First-principles data

compound, symmetry, system, functional, remark, result
formation of the GaH2(AsH3)⁺/H⁻ ion pair in electron collisions with free GaH3(AsH3) molecules, -, -, r²SCAN-D4//ωB97X-D3(BJ), not checked against measurements, thermochemical threshold E_th(0 K) 8.74 eV
gaseous AsFCl⁻, -, "singlet, anion of: chlorofluoroarsenic", ωB97X-D3(BJ), -, "harmonic frequency ω_1 (of 3 modes, lowest first) 183 1/cm; harmonic frequency ω_2 (of 3 modes, lowest first) 336 1/cm; harmonic frequency ω_3 (of 3 modes, lowest first) 568 1/cm"
silicon-I, -, "carbon-tin pair (C_i–Sn_Si), charge +1, spin 1/2, about Cs symmetry, nucleus: Sn with 4 Si at 2.55 to 2.70 Å, part of the defect, 3.88 Å from the atom with the most spin", r²SCAN on HSE06 geometries, sensitive to the k-mesh; the isotropic part lacks core polarization, ¹¹⁹Sn isotropic hyperfine parameter 14.4 MHz; anisotropic part (A∥ − a)/2 of the ¹¹⁹Sn hyperfine interaction -1.39 MHz
substitutional Sb impurity at a lattice site 5.4 Å beneath the (100) surface of Cu, -, -, rev-vdW-DF2, this method missed its lab check on pure metals, "E_subst for Sb replacing Cu, with μ(Sb) = E(SbH3, gas) − (3/2)E(H2, gas) and μ(Cu) = E(solid Cu) per atom -0.86 eV"
CH3Br on Si-terminated C54-TiSi2(111), -, -, rev-vdW-DF2, this method missed its lab check on binding energies, adsorption free energy in the harmonic approximation at 200 °C and 10 Pa 0.70 eV; adsorption free energy in the harmonic approximation at 300 °C and 10 Pa 0.92 eV; adsorption free energy in the harmonic approximation at 400 °C and 10 Pa 1.13 eV
AlCl2 adsorbate on W(110), -, -, rev-vdW-DF2, "this method missed its lab check; a pose with a barely broken bond is lower; some starts fell apart, so it may be short-lived", "energy of formation from Al(s), HCl(g) and H2(g) -3.80 eV"
a-In–Ga–Zn–O with cation ratio In:Ga:Zn = 1:3:6, -, "Zn atom (bonded to 4 O; 2.59 Å from the defect) at interstitial H (charge +1; as a hydroxyl; nearest metals Ga at 2.4 Å, Zn at 2.4 Å, Zn at 2.6 Å, Ga at 3.2 Å and Zn at 3.4 Å)", r2SCAN, "such values missed their lab check; a learned potential made the glass; the sign means little, as η is near 1", ⁶⁷Zn C_Q 32.9 MHz; electric-field-gradient (EFG) asymmetry η 0.91
tantalum phosphide, I4_1md, -, rev-vdW-DF2, -, "highest phonon wavenumber, LO-TO splitting not included 427 1/cm; zero-point vibrational energy (ZPVE) 0.047 eV atom⁻¹; S_vib at 298 K per mole of formula units 49.8 J/(mol K)"